First-principles data

r²SCAN+rVV10 gives Fm-3m Pb(111) on R-3m RbLuO2(0001) a shortest interfacial contact distance of 4.09 Å and an interfacial dipole shift of 2.45 eV.
r²SCAN+rVV10 with HSE06 band edges predicts that rhombohedral InSe(0001) covered by VH2(111) (remark: this method failed a lab check: a barrier's change between two metals on one substrate) has a Schottky barrier to the conduction band of -0.32 eV and a Schottky barrier to the valence band of 1.44 eV.